reaction 4/3 AlH3(N(CH3)3)(g) + MoBr4(g) → Mo(s) + 4/3 AlBr3(g) + 4/3 N(CH3)3(g) + 2 H2(g) by RPBE//rev-vdW-DF2 (remark: this method missed its lab check, putting depositions too far uphill) -> ΔE_rxn (electronic) -3.12 eV, free energy change of the reaction at 200 °C, 1 bar of each gas -4.48 eV, free energy change of the reaction at 300 °C, 1 bar of each gas -4.75 eV, free energy change of the reaction at 400 °C, 1 bar of each gas -5.01 eV